Formula, Space group, System, Theory, Remark, Result
zinc-blende ZnSe, F-43m, "Ge on Zn's site, in its lowest form at each charge", r2SCAN meta-GGA, not checked against measurements, "principal value of the isotropic elastic dipole tensor, P, for q = +1 and E_F = E_VBM (positive = expansive) 5.1 eV"
rock-salt tantalum carbide, -, lithium atom occupying a tantalum lattice site (LiTa), RPBE, not checked against measurements, "elastic dipole P, with P_ij = P δ_ij (positive for expansion of the host) -3.5 eV"
gallium arsenide, -, "calcium atom occupying a gallium lattice site (CaGa), in its lowest form at each charge", r2SCAN meta-GGA, -, "principal value of the isotropic elastic dipole tensor, P, for q = -1 and E_F = E_VBM (positive = expansive) 9.6 eV"
gallium phosphide, -, "antimony atom occupying a gallium lattice site (SbGa), in its lowest form at each charge", r2SCAN meta-GGA, not checked against measurements, "principal value of the isotropic elastic dipole tensor, P, for q = +1 and E_F = E_VBM (positive = expansive) 8.8 eV"
cadmium telluride, -, "tellurium vacancy defect (VTe), in its lowest form at each charge", DD-r²SCAN, not checked against measurements, "principal value of the isotropic elastic dipole tensor, P, for q = +2 and E_F = E_VBM (positive = expansive) 9.6 eV"
zinc-blende InP, F-43m, "Co on In's site, in its lowest form at each charge", HSE06 hybrid DFT, -, "principal value of the isotropic elastic dipole tensor, P, for q = -1 and E_F = E_VBM (positive = expansive) -6.0 eV"